OSG network (SiCOH) of composition Si22C22O33H66 with as many CH3 groups as silicon atoms, reaction Si-O + H2O → Si-OH + H-O of one molecule with one Si-O bond, one site picked for a low-lying TS, d(Si–O) = 1.62 Å, ∠Si–O–Si = 152°, attacked Si bound to 3 O + 1 C, leaving O to 2 Si
functional: r2SCAN on r2SCAN+rVV10 geometries
remark: not checked against measurements; the glass is a bond-switching model
pre-reactive complex energy relative to the separated reactants (free molecule and empty glass): -0.10 eV

Mo at the coincidence interface of Ru(0001) with Ti(0001), one solute atom per 1.01 nm², matched at 16:13 surface cells, rotated by 13.9°, Ti strained by 2.2% and 2.2%
functional: PBEsol
remark: the same calculation in r2SCAN missed its lab check; an idealized interface, with no sites tried inside the Ti; the conductor would break within itself first
Rice-Wang strengthening energy per solute atom (positive = strengthening, negative = embrittling), solute remaining on the Ti surface: 1.96 eV

O-site N in amorphous In-Ga mixed oxide ([In]:[Ga] = 3:1), fourfold O site in the pristine host, with Ga at 1.85 Å and In at 2.17, 2.31 and 2.32 Å
functional: HSE06
remark: a learned potential made the glass; not checked against measurements, and a related check on crystals missed; a single hole may be bound too weakly; one site in one model; includes a lasting rearrangement of the glass
effective correlation energy U: -0.24 eV

amorphous TiO2 with 4.1 OH per nm², HfCl4 adsorbed on a full inhibitor layer of pyridine (bound by pyridine + H* → C5H6N*; 1.4 per nm²), 1.46 nm² cell, gas at 10 Pa
functional: transition-state theory on rev-vdW-DF2//r2SCAN+rVV10
remark: not checked against measurements; one patch of a glass that a learned potential made; the reference layer relaxed to a lower form; with estimated vibrations
log10 of the equilibrium fractional coverage by the intact molecule at 250 °C, ignoring reactions: -1.1

amorphous In-Ga-Zn oxide (In:Ga:Zn = 2:1:2), In atom (with a share of the trapped electrons; neighbours O at 2.16, 2.17, 2.20 and 2.25 Å; H at 2.32 Å; nearest metal In at 2.88 Å; 2.04 Å from the defect) at an O vacancy holding one H (charge -1; as H on metal; the missing O was bonded to 2 In, 1 Ga and 1 Zn; nearest metals Zn at 1.9 Å, In at 2.0 Å, In at 2.5 Å, Ga at 2.6 Å and Zn at 3.2 Å)
functional: LAK on r2SCAN geometries
remark: such values missed their lab check, which had only other elements; a learned potential made the glass; metals trap two of the electrons, and in HSE06 such forms are almost never as stable as charge +1
¹¹⁵In nuclear quadrupole coupling constant (C_Q): 261 MHz
asymmetry parameter η of the electric field gradient tensor: 0.42

M-phase (P21/c) Hf0.5Zr0.5O2 (-101) film with 8 layers of metal ions and vacuum on both sides, hafnium and zirconium occupying alternate planes, 1 NH3 added to each face of the 35 Å² cell
functional: LDA on r2SCAN+rVV10 geometries
remark: not checked against measurements
γ_surf (mean of both faces, relative to the crystal and free NH3 at 0 K): 1.01 J/m2
formation energy relative to monoclinic P21/c bulk and gas-phase NH3 at 0 K: 276.8 meV per cation
[E(slab + n NH3) − E(bare slab) − n E(NH3)]/n: -1.237 eV

elementary step I2* → 2 I* on Al3Sc(111) with mixed Al/Sc termination
functional: harmonic transition-state theory on r2SCAN+rVV10//rev-vdW-DF2
remark: the same calculation in rev-vdW-DF2 missed its lab check on barriers; no saddle, as the path falls straight to the products; a reactant or product has no intact minimum
log₁₀(k_−1/s⁻¹), reverse step, per site with θ = 1 for each reacting adsorbate, T = 300 °C: -8.4

V(OH)(g) + e⁻ → V(g) + OH⁻(g)
functional: B2GP-PLYP-D3(BJ)//ωB97X-D3(BJ)
remark: not checked against measurements; a ground state's spin is unsure
thermodynamic threshold energy at 0 K: 2.51 eV